[LAK] Al2SSe2 in #8: computed electronic band gap = 2.10 eV
[PBEsol+DMFT] FeMn2Si3 in #65: computed electronic band gap = 0.00 eV
[BEEF-vdW] Bi3BrO4 in #123: conduction-band effective mass = 0.28 m_e
[PBEsol] Au2KNaTe2 in #38 (remark: doubtful: it relaxed to a cell whose proportions differ from the given one's by over 8%): conduction-band effective mass = 0.38 m_e
[r2SCAN] enargite-type Cu3PS4, -1.5% (010) biaxial strain, out-of-plane dimension fixed: computed minimum direct band gap = 1.576 eV
[PBEsol] CuGaMgY in #216: bulk elastic modulus = 74 GPa
[HISS+SOC] CdSSe2Sn3Te in #38, with the lattice vectors of CdZn3TeSSe2: computed electronic band gap = 0.00 eV
[r2SCAN] Mo4Nb3W2 in #164: lattice parameter along the a axis = 4.511 Å, unit-cell parameter c = 8.353 Å, crystal density = 11.62 g/cm^3, mean distance to the closest neighbouring atom = 2.747 Å
[LDA] L12 Ni3Fe in Pm-3m: DOS near EF (about ±0.2 eV) = 0.845 states/eV per atom, average band velocity magnitude at EF = 2.604 10⁵ m/s, spin polarisation of the electronic states near the Fermi level = -62.34 %, highest spin magnetic moment among all atomic sites = 2.714 Bohr magnetons [observed: ordered moment = 2.97 μB (Cu3Au type (L1_2), for Fe, 298 K, neutron diffraction and magnetization)]
[r2SCAN] CSi5 in #156: DOS near EF (about ±0.2 eV) = 0.068 states/eV per atom
[EAM (force field)] Co3NiTa2 in #166: atomic volume = 12.9 Å³/atom
[r2SCAN] CdCl6CsY in #149, with the lattice vectors of CsYCdBr6: lowest Γ-point phonon frequency excluding acoustic modes (imaginary reported as negative) = 22.71 cm⁻¹, mean high-frequency relative permittivity = 2.314, n∞ (orientational average) = 1.521, ne − no = -0.100
[PBEsol] Cl4Na2O2Ru in #139: mean high-frequency relative permittivity = 3.908, n∞ (orientational average) = 1.977
[HISS] Br4Cl2LuRb3 in #2: shear sound speed (polycrystalline) = 1.257 km s⁻¹, elastic Debye temperature θD = 124.3 K
[PBEsol] HfCoCuSi2 in I-4m2: formation energy from the elements = -0.62 eV/atom
[r2SCAN] K2Li4PSb in #25 (remark: without LO-TO splitting): ω_max(Γ) = 455 cm⁻¹
[MACE-MPA-0 (machine-learned potential)] CdO6Ta2 in #44: lowest Γ-point phonon frequency excluding acoustic modes (imaginary reported as negative) = 64.06 cm⁻¹
[LDA] PbSnSeS in C2/m (remark: doubtful: the k-points may have missed a band edge, or a crossing of bands): computed electronic band gap = 0.42 eV
[PBE0+SOC] In7P6Sb in #160: computed minimum direct band gap = 0.383 eV
[r2SCAN] Cs5AuO2Se in P4/mmm: atomic volume = 37.5 Å³/atom
[MN15-L] Ca5Se4Te in I4/m, -2% biaxial strain in the (001) plane: computed minimum direct band gap = 2.785 eV
[PET-MAD-S 1.6 (machine-learned potential)] K2LiF3 in C2/c: polycrystalline shear modulus in the Voigt-Reuss-Hill approximation = 18.93 GPa, Young's modulus E in the Hill approximation = 47.87 GPa, max. Γ phonon freq. (computed cell) = 403.8 cm⁻¹, Poisson's ratio νH in the Hill approximation = 0.265, vL (polycrystal) = 4.877 km s⁻¹, shear sound speed (polycrystalline) = 2.759 km s⁻¹
[BEEF-vdW] Cl2HIn in #166: formation energy from the elements = -0.72 eV/atom
[DD-r2SCANH] Cl2Hg in #156, with the lattice vectors of HgBr2: computed electronic band gap = 4.54 eV [observed: unstrained Cl2Hg (Pnma): band gap = 4.4 eV]